- amorphous InGaZnO_x (In/Ga/Zn molar ratio 10/1/1), O atom (bonded to 3 In and 1 Zn at 2.08 to 2.21 Å), defect-free, quenched sample 2: r2SCAN meta-GGA (remark: such values missed their lab check; a learned potential made the glass) C_Q(¹⁷O) 2.78 MHz, electric field gradient asymmetry parameter 0.53
- silicon, Al(Si)-C(i), charge 0, spin 1/2, about C2v symmetry, nucleus: Al with 1 C at 1.88 Å and 2 Si at 2.35 Å, part of the defect, 1.88 Å from the atom with the most spin: HSE06 hybrid DFT (remark: the isotropic part lacks core polarization) a_iso(²⁷Al) -38.8 MHz, ²⁷Al anisotropic hyperfine constant b (A∥ = a + 2b) 0.92 MHz
- Ru2Si (Pnma), r2SCAN structure, axes b < a < c: r2SCAN meta-GGA average carrier speed at the Fermi level 3.33 ×10⁵ m/s
- gallium antimonide, Te(Sb), charge +1, no free-carrier scattering, 1e20 defects/cm³: HSE06 (partly with r²SCAN force constants) + T-matrix and Boltzmann transport (remark: the same calculation in r2SCAN missed its lab check on dopants that give free carriers; the defect's scattering is probably a little low) κL at 200 K 55.6 W m-1 K-1, κL at 400 K 26.7 W m-1 K-1, κL at 600 K 16.8 W m-1 K-1